Formula	Space group	System	Method	Remark	Result	experimental value
tetragonal BaIn4	I4/mmm	-	PBEsol	-	unit-cell parameter a 4.937 angstrom; c-axis lattice parameter 11.98 angstrom	-
rhombohedral ScGaIn2O6	R3	-	SevenNet-l3i5 (machine-learned potential)	-	V/N 12.0 A^3/atom	-
perovskite KMgF3	Pm-3m	Cu substituting for Mg, 25% Cu	PBE0	-	calculated largest spacing between adjacent energy levels near the Fermi level 5.318 eV; calculated energy separation between the highest filled and lowest empty states 0.000 eV; net spin magnetisation per cell 1 μ_B; maximum spin magnetic moment on a single atom 0.801 μ_B	-
rock-salt HfC	Fm-3m	(110) surface, 11.3 Å film	revPBE	doubtful: it includes the strain energy of another functional's geometry	specific surface energy 3.44 J/m2	HfC (phase not stated): mean surface energy 1.825 J/m² (1773 K, multiphase equilibrium)
rhombohedral GeBiInTe4	R3m	2D sheet, 2 ML	rev-vdW-DF2	-	average nearest-neighbor distance 2.966 angstrom; thickness excluding van der Waals radii 24.80 angstrom; mean spacing of neighbouring layers 13.85 angstrom	-
Mo3Sn	P63/mmc	(0001) surface, 4.7 Å film	PBEsol	-	workfunction 4.77 eV	-
tetragonal ordered Mg0.5Zn0.5O	P4/mmm	neutral vacant O site (next to 2 Mg and 4 Zn), periodic cell with 32 atoms	HSE06+D3(BJ)	-	calculated largest spacing between adjacent energy levels near the Fermi level 2.946 eV; calculated energy separation between the highest filled and lowest empty states 2.946 eV	Mg0.5Zn0.5O (alloy): band gap 4.5 eV (film)
SnSi2Ge3	P3m1	-	vdW-DF-C09	-	density of states N(E) averaged over approximately E_F ± 0.4 eV 0.072 states/eV per atom	-